Simulation summary

O7ScSi2Y [#5] was studied in PBE0, where its computed width of the largest electronic gap close to E_F equals 7.363 eV and its computed energy of the lowest unoccupied state relative to the highest occupied state equals 7.363 eV.